Computed values

Ga1 In2 Sb3 [Pm] (+1.5% uniaxial strain along [001]) was studied in DFT-PBE, where its V/N equals 34.6 A^3/atom.